Simulation summary

r²SCAN + harmonic transition-state theory predicts that a Si dangling bond (backed by two Si and one O) near the interface of SiO2 on Si0.75Ge0.25(001) strained to Si (0.7 Å into the Si0.75Ge0.25 from interface 2, total charge +1, reaction: among the atoms of Si-H + H on an anion, a step that breaks O-H and forms H-H) (remark: one path at one site in one model; a more direct path may be much lower; the H2 is bound to the site; only H's modes are counted; no tunnelling; the same calculation in HSE06 missed its lab check) has a kinetic isotope effect on the forward rate, hydrogen over deuterium (at 125 °C) of 2.4 and a kinetic isotope effect on the forward rate, hydrogen over deuterium (at 400 °C) of 1.8.